Calculated properties

PBEsol run on hcp Ir (P63/mmc) finished: lowest zone-center optical phonon frequency (negative if imaginary) = 123.4 cm^-1
PET-OMat-S (machine-learned potential) run on S4 Sn1 V1 (No. 65) finished: lowest zone-center optical phonon frequency (negative if imaginary) = -42.84 cm^-1
PBE+D3(BJ) run on GaS (R-3m), -3% uniaxial strain along [1-100], other dimensions held finished: lowest zone-center optical phonon frequency (negative if imaginary) = 69.48 cm^-1
PBE run on rutile hafnium oxide, biaxially strained by +3.6% in the (001) plane, cell otherwise fixed finished: lowest zone-center optical phonon frequency (negative if imaginary) = 86.48 cm^-1, direction-averaged optical dielectric constant = 4.625 [measured: unstrained HfO2 (phase not stated): electronic permittivity = 4 (from refractive index squared)]